First-principles data

Formula, Functional, r(C···H) of the scissile bond in the transition structure [Å], Length of the forming H-O bond in the transition state [Å], "Imaginary frequency of the transition state (magnitude, rigid slab) [cm⁻¹]", net charge on the adsorbate at the saddle point (Bader partitioning) [e], ZPE correction to the forward barrier [eV]
the reaction CH2C(CH2)O* + O* → CH2C(CH)O* + OH* on Ru(10-15), rev-vdW-DF2, 1.55, 1.16, 1229, -1.42, -0.20